Calculated properties

a (100)-oriented In2Ga2S5Se surface in C2 (13.9 Å thick film) was studied in HSE06, where its average nearest-neighbor distance equals 2.321 Å, its vertical distance between the film's topmost and bottommost nuclei equals 14.27 Å and its minimum distance between any two atoms equals 2.211 Å.
Within HSE06, the (100) surface of Cs2TiBr5I in I4mm (3.8 Å film) is found to have an average nearest-neighbor distance of 2.789 Å, a vertical distance between the film's topmost and bottommost nuclei of 3.558 Å and a minimum distance between any two atoms of 2.493 Å.
The (110) surface of lithium orthoantimonate (Li3SbO4) in P2/c (7.6 Å thick film) was studied in HSE06, where its average nearest-neighbor distance equals 1.880 Å, its vertical distance between the film's topmost and bottommost nuclei equals 6.597 Å and its minimum distance between any two atoms equals 1.758 Å.
Within PBEsol, a (111)-oriented L12 Fe3Ni surface (6.0 Å thick film) is found to have an average nearest-neighbor distance of 2.467 Å, a vertical distance between the film's topmost and bottommost nuclei of 4.183 Å and a minimum distance between any two atoms of 2.458 Å.
a (110)-oriented MgScNi surface in P4/mmm (6.7 Å thick film) was studied in r²SCAN, where its average nearest-neighbor distance equals 2.659 Å, its vertical distance between the film's topmost and bottommost nuclei equals 4.620 Å and its minimum distance between any two atoms equals 2.462 Å.
a (10-10)-oriented YCuZn surface in P-62m (12.2 Å thick film) was studied in r²SCAN, where its average nearest-neighbor distance equals 2.674 Å, its vertical distance between the film's topmost and bottommost nuclei equals 10.93 Å and its minimum distance between any two atoms equals 2.559 Å.
a (110)-oriented Ba2Ta2O7 surface in C2/m (12.4 Å thick film) was studied in HSE06, where its average nearest-neighbor distance equals 1.979 Å, its vertical distance between the film's topmost and bottommost nuclei equals 11.07 Å and its minimum distance between any two atoms equals 1.814 Å.
Within PBEsol, a (001) surface slab of Pt4NiCu4 (thickness ≈ 7 Å, indices referred to the ordered cell, Li substituted for the outermost Cu) is found to have an average nearest-neighbor distance of 2.543 Å, a geometric thickness (center to center of the outermost atoms) of 5.857 Å and a first-neighbor distance from a substitutional site to the film's host atoms of 2.596 Å.
Within r²SCAN, a (110)-oriented RuNi4Al5 surface in P4/mmm (6.2 Å thick film) is found to have an average nearest-neighbor distance of 2.452 Å, a vertical distance between the film's topmost and bottommost nuclei of 4.234 Å and a minimum distance between any two atoms of 2.358 Å.
Within PBEsol, a (110) surface slab of GdPtSi (around 7 angstroms thick, outermost platinum swapped out for palladium) is found to have an average nearest-neighbor distance of 2.559 Å, a geometric thickness (center to center of the outermost atoms) of 5.692 Å and a first-neighbor distance from a substitutional site to the film's host atoms of 2.331 Å.
Within r²SCAN, a (100)-oriented LaIrPtSi2 surface in P4/nmm (8.4 Å thick film) is found to have an average nearest-neighbor distance of 2.538 Å, a vertical distance between the film's topmost and bottommost nuclei of 6.568 Å and a minimum distance between any two atoms of 2.347 Å.
a (10-10)-oriented Ni5Al surface in P-62m (14.9 Å thick film) was studied in r²SCAN, where its average nearest-neighbor distance equals 2.428 Å, its vertical distance between the film's topmost and bottommost nuclei equals 13.51 Å and its minimum distance between any two atoms equals 2.377 Å.
Within r²SCAN, a (110)-oriented Nb4RhPt3 surface in P4/mmm (5.9 Å thick film) is found to have an average nearest-neighbor distance of 2.747 Å, a vertical distance between the film's topmost and bottommost nuclei of 3.860 Å and a minimum distance between any two atoms of 2.705 Å.
The (001) surface of Hf2N in Pnnm (8.0 Å film) was studied in r²SCAN, where its average nearest-neighbor distance equals 2.157 Å, its vertical distance between the film's topmost and bottommost nuclei equals 6.274 Å and its minimum distance between any two atoms equals 2.060 Å.
a (010)-oriented Fe2Pt2PdNi surface in Cm (7.6 Å thick film) was studied in PBEsol, where its average nearest-neighbor distance equals 2.545 Å, its vertical distance between the film's topmost and bottommost nuclei equals 5.761 Å and its minimum distance between any two atoms equals 2.496 Å.
Within r²SCAN, the (100) surface of copper bismuth oxide (Bi2CuO4) in I4/mmm (5.9 Å thick film) is found to have an average nearest-neighbor distance of 2.087 Å, a vertical distance between the film's topmost and bottommost nuclei of 3.830 Å and a minimum distance between any two atoms of 1.827 Å.